DFT results

crystal & symmetry & system & method & remark & conduction band minimum below the vacuum level [eV] \\
\hline
(100)-oriented AgYSrSe₃ surface & P2₁/m, monoclinic & 8.0 Å slab & DFT-HSE06 & - & 3.81 \\
(001)-oriented titanium orthosilicate surface & P4̄2₁m, tetragonal & 17.1 Å slab & revTPSS & - & 3.20 \\
Ga2AlAs3 & C2 & (100) surface, 12.0 Å film & DFT-PBEsol & - & 4.19 \\
UB2O6 & - & neutral O vacancy (next to 1 U) in a sheet, 27-atom cell & DFT-HSE06 & doubtful & 4.93 \\
(112̄0)-oriented AuAgCa₂As₂ surface & P6̄m2, hexagonal & 6.6 Å slab & r2SCAN+SOC & - & 4.17 \\
Hg3Zn2Te5 & C2 & (100) surface, 20.0 Å film & optB88-vdW & - & 4.74 \\
(001)-oriented HgTlLiTe₂ surface & C2/m, monoclinic & 9.1 Å slab & DFT-HSE06 & - & 3.19 \\
(112̄0)-oriented cesium hexafluoroaurate surface & R3̄, rhombohedral & 11.9 Å slab & DFT-HSE06 & - & 5.75 \\
RbMgBi & P4/nmm & (100) surface, 12.4 Å film & DFT-PBEsol & - & 3.06 \\
Ba2ZnBi2 & Cmc21 & (100) surface, 9.7 Å film & DFT-r2SCAN & - & 2.90 \\
(112̄0)-oriented ordered CdSe₀.₇₅Te₀.₂₅ surface & R3m, rhombohedral & 4.4 Å slab & DFT-HSE06 & - & 3.43 \\
HfFeGe & P4/nmm & (001) surface, 6.2 Å film & DFT (LDA) & - & 3.44 \\
(100)-oriented TiZrSr₂O₆ surface & I4/m, tetragonal & 8.4 Å slab & DFT-PBEsol & - & 3.16 \\
BiScSb₂Se₆ & - & neutral vacancy on the Se sublattice (site 6 of 6) in a sheet, supercell size: 20 atoms & DFT-r2SCAN & doubtful & 4.35 \\
CdCsAs & - & (100)-oriented slab, thickness ≈ 9 Å, indices referred to the ordered cell, Sb substituted for the outermost As & DFT-HSE06 & - & 2.30 \\
CaMnCl6 & C2 & sheet, 2 layers & DFT (LDA) & - & 6.56 \\
(100)-oriented AlAg₂BO₄ surface & I4̄, tetragonal & 7.2 Å slab & HSE12s & - & 3.86 \\
bismuth selenobromide & P6₃mc, hexagonal & isolated sheet, 3 layers thick & r2SCAN-L & doubtful & 5.41 \\
Cs2NaVO4 & P21/m & (010) surface, 6.1 Å film & DFT-r2SCAN & - & 0.60 \\
(010)-oriented TiCs₂F₄Cl₂ surface & C2/m, monoclinic & 6.9 Å slab & DFT (LDA) & - & 3.82 \\
InAlSe2 & Cc & (010) surface, 8.7 Å film & DFT (LDA) & - & 3.45 \\
Sr2Bi2O2S3 & C2/m & (010) surface, 7.9 Å film & SCAN+rVV10 & - & 2.61 \\
(110)-oriented GaNa₄I₅ surface & C2/m, monoclinic & 8.6 Å slab & HISS & - & 2.07 \\
In₃SeF₇ & - & O atom occupying a F lattice site (site 1 of 3) in a sheet, 1 in every 21 substituted & DFT-HSE06 & doubtful & 7.65 \\
(112̄0)-oriented HfZnN₂ surface & R3̄m, rhombohedral & 13.2 Å slab & HSE03 & - & 2.49 \\
(100)-oriented ordered Mg₀.₇₅Zn₀.₂₅O surface & Imm2, orthorhombic & 8.7 Å slab & DFT-r2SCAN & - & 2.40 \\
(010)-oriented SnPb₅Te₆ surface & C2/m, monoclinic & 13.6 Å slab & BEEF-vdW & - & 4.04 \\
(001)-oriented GeSi₅ surface & P2/c, monoclinic & 12.3 Å slab, dangling bonds saturated with H & HISS & doubtful: the cells may differ in a second way, such as a distortion that only some of them made, so their differences needn't come from the stated change & 3.55 \\
(100)-oriented Cr₂CaSrO₈ surface & I4̄m2, tetragonal & 7.4 Å slab & DFT-PBEsol & - & 4.72 \\
M-type GdTaO4 & C2/c & (010) surface, 11.0 Å film & DFT-HSE06 & - & 2.70 \\
RbIF & - & (101) film, about 8 Å thick (on the ordered crystal's own axes) & HLE17 & - & 3.70 \\
(010)-oriented SiGe₂N₄ surface & P2₁/m, monoclinic & 7.6 Å slab & optB86b-vdW & - & 5.03 \\